Simulation summary

WMoS2Se2 (space group Cm, #8), 2D sheet, layer count 2; LDA; mean electron mass 0.47 m_e
r-BN (space group R3m, #160), 2D sheet, thickness 1 layer; rev-vdW-DF2; mean electron mass 0.96 m_e
ordered InSe0.75S0.25 (space group Pm, #6); r²SCAN+D3(BJ); mean electron mass 0.13 m_e
Hg2AlIn3Te8 (space group C2); PBEsol; mean electron mass 0.08 m_e
ordered Mg0.5Zn0.5Se (space group P3m1, #156); PBE; mean electron mass 0.13 m_e
LiSrAl3P4 (space group P-43m, #215); PBE; mean electron mass 0.20 m_e
Ga3BP4 (space group P-43m); r²SCAN; mean electron mass 0.27 m_e
Sc3AlO6 (space group R3, #146); PBE; mean electron mass 2.38 m_e
Sn2SiGeO8 (space group Pmmm, #47); PBE; mean electron mass 0.21 m_e
MgCd2ZnTe4 (space group Cm, #8); MS2; mean electron mass 0.11 m_e
ordered SnSe0.25S1.75 (space group P3m1, #156); r²SCAN+D3(BJ); mean electron mass 0.47 m_e
In2AlPAs2 (space group Cm); LDA (remark: doubtful: the gap is so narrow that the bands may be inverted); mean electron mass 0.03 m_e